Calculated properties

Compound & Space group & Case & Theory & Remark & Energy relative to the ferromagnetically initialized state [meV per Mn atom] \\
\hline
cubic Rb2MnCl6 & Fm-3m, No. 225 & AFM ↑↑↓↓ & HSE06+SOC & doubtful: the k-mesh, or the interpolation on it, may be too coarse & -14.36 \\
hexagonal Mn3Si & P63/mmc, No. 194 & uud spin arrangement & DFT-HSE06 & doubtful: it includes the strain energy of another functional's geometry & -133.7 \\
trigonal MnTiSb2 & P-3m1, No. 164 & uud spin arrangement & DFT-r2SCAN & doubtful & 103.3 \\
orthorhombic MnPdP & Pmmn, No. 59 & moments alternating up-down-up-down & MS-PBEl & doubtful: it includes the strain energy of another functional's geometry & 383.4 \\